We ran DFT-r2SCAN on Ca₃In₃NiSn₂ (space group P6̄2m) and found that its states at Fermi level with spin-orbit coupling is 0.28 per eV per atom.
We ran DFT-r2SCAN on Ag₂Sb (space group C2/m) and found that its states at Fermi level with spin-orbit coupling is 0.33 per eV per atom.
When KPa₂S₅ (space group Immm) is calculated with r2SCAN+rVV10, the states at Fermi level with spin-orbit coupling is 0.67 per eV per atom.
When Ag₂Br₈OsRb (space group P1̄) is calculated with r2SCAN+rVV10, the states at Fermi level with spin-orbit coupling is 0.40 per eV per atom.